First-principles data

Crystal  Case  Method  Remark  Fermi-referenced Mo 3d5/2 XPS binding energy calibrated to a single measured peak [eV]  Mo 3d5/2 core-level shift with respect to the substrate line [eV]
half-monolayer (2×1) phase of O in triply coordinated sites on Mo(110)  surface Mo atom (bonded to O and 10 Mo, and to C of the adsorbate; 1.1 Å below the adsorbate-free surface's top heavy atom) beside intact adsorbed butanal, adsorbate coverage of 0.89 per nm²  RPBE ΔSCF on r2SCAN+rVV10 geometries  its lab check passed, but had no case like this  228.10  0.21